DFT results

* α-CdSO4: HSE06@PBE theoretical smallest direct gap 5.479 eV
* WSiAs (P4/nmm, #129): PET-OMAD-S (machine-learned potential) V/N 15.1 Å3/atom
* In2AlAs3 (I-4m2, #119), in the In2AlP3 lattice: PBE C33 111.5 GPa, C44 38.25 GPa, νH 0.357, longitudinal acoustic velocity (polycrystalline average) 4.840 km s⁻¹, transverse elastic wave velocity in the polycrystal 2.283 km s⁻¹, elastic Debye temperature θD 263.8 K
* Ce3Al (Pm-3m): PBE average DOS within approximately ±0.2 eV of the Fermi level 3.032 states/eV per atom, mean Fermi speed 1.404 10⁵ m/s
* Zn2GeO3 (P3m1, #156): rev-vdW-DF2 V/N 13.4 Å3/atom
* Ba5Si3 (I4/mcm, #140): MACE-MPA-0 (machine-learned potential) Hill-averaged shear modulus GH 12.30 GPa, Hill-averaged Young's modulus 32.10 GPa, C11 44.92 GPa, C12 20.14 GPa, C13 20.74 GPa, C33 35.16 GPa
* In3GaAs2Sb2 (P-4m2): MACE-MPA-0+D3(BJ) (machine-learned potential) lowest zone-center optical phonon frequency (negative if imaginary) 45.20 1/cm
* cubic perovskite CaTiO3: LDA electron band mass 0.53 m0
* AgAl3 (Pm-3m, #221): r2SCAN+rVV10 V/N 16.3 Å3/atom
* Mg3ZnS4 (Pm-3m, #221), -0.75% (001) biaxial strain: PBEsol V/N 16.8 Å3/atom
* MgZn4Se5 (R3m): LAK electron band mass 0.17 m0
* AuCuSn2 (Imm2, #44): PBEsol unit-cell edge length a 4.226 Å, length of lattice vector b 21.11 Å, c-axis lattice parameter 7.352 Å, ρ 10.09 g cm⁻³, nearest-neighbor distance averaged over all atoms 2.650 Å, shortest Au–X distance (X in the first shell) 2.628 Å
* Mg3ZnO4 (Cmmm, #65), biaxially strained by -3% in the (001) plane, cell otherwise fixed: MACE-MPA-0 (machine-learned potential) (remark: without LO-TO splitting) top zone-centre optical mode 580 1/cm
* IrPt2PdSi4 (Pm, #6), +2% (001) biaxial strain: LAK average DOS within approximately ±0.2 eV of the Fermi level 0.224 states/eV per atom
* GaBP2 (P-4m2, #115), at 5 GPa: SCAN V/N 15.0 Å3/atom
* Na3RbF4 (Pm-3m, #221): HSE06@PBE theoretical Eg 6.75 eV